Simulation summary

- SiMe4 adsorbed on 4H-SiC(0001), with one H on each top Si atom, coverage 1.02 per nm², intact: ωB97M-V//r2SCAN+rVV10 (remark: not checked against measurements) adsorption energy (negative if bound) -0.34 eV
- amorphous ternary oxide containing gallium and zinc in a mole ratio of 1 to 5, O atom (bonded to 4 Zn; 3.11 Å from the defect) at interstitial H (charge -1; as a hydroxyl; nearest metals Zn at 2.4 Å, Zn at 2.4 Å, Zn at 2.5 Å, Ga at 2.6 Å and Zn at 2.8 Å): LAK on r2SCAN geometries (remark: such values missed their lab check; a learned potential made the glass; metals trap two of the electrons, and in HSE06 such forms are almost never as stable as charge +1) quadrupole coupling C_Q of ¹⁷O 2.56 MHz